{"compound": "amorphous InGaZnO4", "system": "O atom (bonded to 3 In; 3.11 Å from the defect) at an O vacancy holding one H (charge -1; as H on metal; the missing O was bonded to 2 In and 1 Ga; nearest metals Ga at 2.1 Å, Ga at 2.3 Å, In at 2.6 Å, In at 2.8 Å and In at 3.5 Å)", "method": "DFT (r2SCAN)", "remark": "such values missed their lab check; a learned potential made the glass; it may ionize in a larger cell; metals trap two of the electrons, and in HSE06 such forms are almost never as stable as charge +1", "C_Q(¹⁷O) [MHz]": 3.87, "asymmetry parameter η of the electric field gradient tensor": 0.33}